With HSE, we obtain for Mg1 O8 Rb1 S2 (P-3) a maximum absolute site-projected moment within O spheres of 0.15 Bohr magnetons. With HSE, we obtain for Na3Ni5O10 (P-1) a maximum absolute site-projected moment within Ni spheres of 0.88 Bohr magnetons. With HSE, we obtain for Am1 Cr2 La3 O12 V2 (P2) a maximum absolute site-projected moment within Am spheres of 5.57 Bohr magnetons, a maximum absolute site-projected moment within Cr spheres of 2.38 Bohr magnetons and a maximum absolute site-projected moment within V spheres of 1.45 Bohr magnetons. With HSE, we obtain for Co1 F6 Ge1 (R-3) a maximum absolute site-projected moment within Co spheres of 2.67 Bohr magnetons. Calculations on Ag1 Ca1 F6 Fe1 (P42nm) with HSE yield a maximum absolute site-projected moment within Fe spheres of 4.13 Bohr magnetons. Calculations on Y2Mn3Sb3O14 (C2/m) with HSE yield a maximum absolute site-projected moment within Mn spheres of 4.34 Bohr magnetons. Calculations on Ca1 F5 Ti1 (P21/c) with HSE yield a maximum absolute site-projected moment within Ti spheres of 0.70 Bohr magnetons. Calculations on Mg3 Ni1 O4 (Cmmm) with HSE yield a maximum absolute site-projected moment within Ni spheres of 1.71 Bohr magnetons.